Simulation summary

Q: What does LDA (VWN) give for WTi3O8 (space group P2/m) (under an applied pressure of 2.5 GPa)?
A: The density of states within about 0.4 eV of the Fermi level is 0.390 states/eV per atom.

Q: What does BLYP give for Ti2HfCN2 (space group C2/m) (remark: doubtful: it includes the strain energy of another functional's geometry)?
A: The formation energy is -1.43 eV/atom.

Task: estimate the rev-vdW-DF2 result for Ga4SeTe5 (space group C2/m) (in the unit cell of Sb4SeTe5).
Answer: mean distance to the nearest neighbour 2.860 Å and mean distance from the Ga site to its 6 nearest neighbours 2.937 Å

Task: estimate the PET-OMat-S (machine-learned potential) result for Ta2Nb3TiC6 (space group Pm) (-1.2% uniaxial strain parallel to [010]).
Answer: volume 11.1 Å³/atom

Task: estimate the r2SCAN result for Al4P3As (space group Cm) (-3.6% uniaxial strain along [010]).
Answer: volume 20.6 Å³/atom

Q: What does LDA give for AlInN2 (space group Cm) (+0.75% biaxial strain parallel to (001))?
A: The hole mass (harmonic mean over directions) is 0.395 m_e.

Task: estimate the PBE result for Sc3InN4 (space group Pm-3m).
Answer: density 5.332 g/cm³, mean distance to the nearest neighbour 2.283 Å, lattice constant a 4.566 Å and mean distance from the Sc site to its 6 nearest neighbours 2.283 Å

Q: What does PET-MAD-S 1.6 (machine-learned potential) give for MgPb2Sn3S6 (space group P4/mmm)?
A: The volume is 24.6 Å³/atom.

Q: What does PBEsol give for MgCdCu2O4 (space group Pm) (ordering with Pm symmetry, 62% of pairs unlike)?
A: The volume is 12.2 Å³/atom.

Q: What does LDA give for SbNbBi2F2 (space group P-6m2)?
A: The formation energy is -0.84 eV/atom.

Q: What does AM05+U give for Fe3N4 (space group Fd-3m)?
A: The net magnetic moment is 0.31 μB/atom.

Task: estimate the rigid-ion Morse (force field) result for an isolated sheet of nickel monoxide (uniaxial strain of +0.8% in the sheet plane, transverse to the shortest primitive vector).
Answer: energy relative to the unstrained cell 0.960 meV/atom and uniaxial stress, positive in tension 0.952 N/m